DFT results

HISS predicts that the TiHf2SiC4(11-20) surface (space group P3m1) (8.5 Å thin film) has a theoretical lowest direct band-gap energy E_dir of 1.786 eV.
HSE06@PBE gives a two-dimensional crystal of stibnite Sb2S3 (space group Pnma) (thickness of 2 layers) a theoretical lowest direct band-gap energy E_dir of 2.112 eV. Measurements on bulk Sb2S3 (Pnma) find a smallest direct gap of 1.72 eV (single crystal, optical absorption).
HSE12s gives the YLaAsSb(11-20) surface (space group R3m) (8.6 Å thin film) a theoretical lowest direct band-gap energy E_dir of 0.677 eV.
r2SCAN meta-GGA gives the (010) surface of Bi3InSe6 (space group P21/m) (6.2 Å film) a theoretical lowest direct band-gap energy E_dir of 1.389 eV.
HSE12 gives Mg3H4Si2O9 (space group P31m) a theoretical lowest direct band-gap energy E_dir of 6.852 eV.
HSE06 hybrid DFT predicts that the CdPb2Te3(001) surface (space group Immm) (19.9 Å thin film) has a theoretical lowest direct band-gap energy E_dir of 0.729 eV.
r²SCAN+D3(BJ) gives a two-dimensional crystal of SbSeCl (space group P3m1) (1L) a theoretical lowest direct band-gap energy E_dir of 1.998 eV.
r2SCAN meta-GGA predicts that the CsBr3(010) surface (space group Pnma) (16.4 Å thin film) has a theoretical lowest direct band-gap energy E_dir of 2.470 eV.